Task: estimate the r²SCAN+rVV10 result for a freestanding (011)-oriented monoclinic Hf0.5Zr0.5O2 (P21/c) thin film with a thickness of 8 cation layers (Hf and Zr in alternate planes, with 3 HF taken up on each face per 38 Å² cell) (remark: not checked against measurements; sensitive to the arrangement of H).
Answer: ⟨d(OH–cation)⟩ for OH shared by 3 cations (lower-vacuum-level surface) 2.28 Å, mean Bader charge on OH coordinated to 3 cations on the lower-vacuum-level side -0.69 e, mean d(cation–H2O) for H2O bonded to 1 cation on the face with lower E_vac 2.28 Å and mean q_Bader of H2O bound to 1 cation (face with lower E_vac) 0.06 e